Q: What does r2SCAN give for V2PdAuS4 (space group P-3m1) (remark: doubtful)?
A: The resistivity at 300 K is 106.4 μΩ cm.

Q: What does PBEsol give for Ti2ZrC3 (space group Immm)?
A: The resistivity at 300 K is 17.5 μΩ cm.

Task: estimate the PBEsol result for IrAl (space group P3m1).
Answer: resistivity at 300 K 22.1 μΩ cm

Task: estimate the PBEsol result for Ba2P (space group I4_1/amd) (remark: doubtful).
Answer: resistivity at 300 K 66.8 μΩ cm

Q: What does r2SCAN give for ZrAlB4 (space group Pmmm) (1:1 superlattice)?
A: The resistivity at 300 K is 10.1 μΩ cm.

Q: What does PBEsol give for WRuNi2 (space group P4/mmm)?
A: The resistivity at 300 K is 19.5 μΩ cm.

Q: What does PBEsol give for ZrHf3Al2C2 (space group P3m1) (lattice parameters set to ZrNb3Al2C2 values)?
A: The resistivity at 300 K is 16.3 μΩ cm.

Task: estimate the r2SCAN result for LaZnAl3 (space group I-4m2).
Answer: resistivity at 300 K 27.7 μΩ cm

Q: What does PBEsol give for V5MoN6 (space group P-62m)?
A: The resistivity at 300 K is 9.3 μΩ cm.

Q: What does PBEsol give for Mg2ScAg (space group P4mm) (lattice parameters set to Mg2ScCu values)?
A: The resistivity at 300 K is 11.6 μΩ cm.

Q: What does PBEsol give for Sc4RuIr3 (space group I4/mmm)?
A: The resistivity at 300 K is 3.1 μΩ cm.

Task: estimate the PBEsol result for BaRh2Ge2 (space group I4/mmm).
Answer: resistivity at 300 K 19.3 μΩ cm

Q: What does r2SCAN give for Mg4CuSi (space group I422)?
A: The resistivity at 300 K is 12.8 μΩ cm.

Q: What does PBEsol give for AgCu2Pt (space group I-4m2)?
A: The resistivity at 300 K is 3.3 μΩ cm.

Task: estimate the r2SCAN result for BaZnGa2Ge (space group I-4m2).
Answer: resistivity at 300 K 45.6 μΩ cm

Task: estimate the PBEsol result for Ta4CN (space group I-4m2) (remark: doubtful).
Answer: resistivity at 300 K 100.6 μΩ cm

Q: What does PBEsol give for HfPtPdZn (space group I-4m2) (remark: doubtful)?
A: The resistivity at 300 K is 43.2 μΩ cm.

Q: What does r2SCAN give for HfVAl6 (space group P4/mmm)?
A: The resistivity at 300 K is 19.2 μΩ cm.

Q: What does PBEsol give for Ti2Cu3 (space group C2/m) (lattice parameters set to Ti2Pd3 values) (remark: doubtful)?
A: The resistivity at 300 K is 117.8 μΩ cm.
As measured, unstrained Ti2Cu3 (amorphous) has a resistivity of 190 μΩ cm (metallic glass, approximate value).

Q: What does PBEsol give for V3Pd4 (space group P6/mmm)?
A: The resistivity at 300 K is 28.7 μΩ cm.

Q: What does r2SCAN give for MnP-type NiSi (space group Pnma)?
A: The resistivity at 300 K is 9.3 μΩ cm.
In experiments on it, the resistivity is 20.3 μΩ cm (bulk material, depends strongly on preparation).

Q: What does PBEsol give for MgTiZn2 (space group Fm-3m) (remark: doubtful: two programs disagree under PBEsol)?
A: The resistivity at 300 K is 16.3 μΩ cm.

Task: estimate the r2SCAN result for Ca3InO (space group Pm-3m) (external pressure of 4 GPa).
Answer: resistivity at 300 K 37.3 μΩ cm

Task: estimate the PBEsol result for rock-salt TaC (space group Fm-3m) (-0.8% biaxial strain in the (110) plane).
Answer: resistivity at 300 K 14.3 μΩ cm
Measurements on unstrained TaC (Fm-3m) find a resistivity of 25 μΩ cm (298 K).